First-principles data

With r²SCAN+rVV10 shifted to the HSE06 gap, we obtain for ordered Ba0.8Ca0.2S (R-3m) a refractive index at 589 nm (E ⊥ c) of 2.21 and a refractive index along the c axis at 589 nm of 2.22.
Calculations on IrNiTi2 (Fmmm) with r²SCAN yield a worst-axis ρ0λ of 11.3 ×10⁻¹⁶ Ω m².
Calculations on PdVNb2 (P4/mmm) with r²SCAN yield a width of the hyperbolic frequency range of 0.00 eV and an average imaginary part of the interband relative permittivity (800–2500 nm) of 47.
With r²SCAN+rVV10, we obtain for FeBa12Si3S20 (Pm) an average Bader volume of Ba of 26.3 Å^3, an average Bader volume of Fe of 11.0 Å^3, an average Bader volume of Si of 5.2 Å^3 and an average Bader volume of S of 31.2 Å^3.
With r²SCAN+rVV10, we obtain for Sn2CaCs2S4 (C2/m) an effective mass of electrons along the crystallographic b axis of 0.30 m_0, a me* at 21° from the ab-plane normal of 0.59 m_0 and an electron m* at 2° relative to [10−1] of 1.3 m_0.
Calculations on YMgTl (P-62m) with r²SCAN yield a solar absorptivity of the opaque material of 42 %, a luminous transmittance T_lum for a 10 nm thin film of 18 %, a width of the hyperbolic frequency range of 0.00 eV and an average imaginary part of the interband relative permittivity (800–2500 nm) of 33.
With r²SCAN, we obtain for AlCoCe (C2/m) a 400–700 nm absorption cross section per volume of a sphere in water in the small-particle limit of 13 μm²/μm³ and a 700–1350 nm absorption cross section per volume of a sphere in water in the small-particle limit of 4.7 μm²/μm³.
With HSE06, we obtain for Tl2SrZrSe4 (P2/m) a calculated Eg^dir of 0.55 eV, a calculated Eg (with SOC) of 0.51 eV and a calculated spin-orbit-corrected direct band-gap energy of 0.51 eV.
Calculations on MoCrSr2O6 (C2/m) with r²SCAN+U shifted to the HSE06 gap yield a calculated absorption onset relative to the band gap of 1.55 eV, a direct absorption edge (α = 10 μm⁻¹) of 2.76 eV, a coefficient of direct absorption for 589 nm light of 0.41 per μm and an ideal solar cell efficiency for a 0.5 μm thick absorber with direct absorption only of 10.1 %.
Calculations on Li2CdNiF6 (R3) with r²SCAN+U yield a Vzz(Cd) of 3.27 ×10²¹ V/m², an electric field gradient asymmetry η at the cadmium nucleus of 0.00, a Vzz(Ni) of 0.023 ×10²¹ V/m², an electric field gradient asymmetry η at the nickel nucleus of 0.00, a magnitude of e²qQ/h at the Ni site of 0.090 MHz and a highest nuclear quadrupole resonance frequency of nickel of 0.045 MHz.
With r²SCAN, we obtain for Ho3Ni6Ga2 (Im-3m) a volume per atom of 15.4 A^3/atom.
With r²SCAN, we obtain for GaRu4Mn2Ge (R-3m) a mean net atomic charge of Mn from Bader analysis of 0.77 e, a mean net atomic charge of Ru from Bader analysis of -0.55 e, a mean net atomic charge of Ga from Bader analysis of 0.43 e and a mean net atomic charge of Ge from Bader analysis of 0.23 e.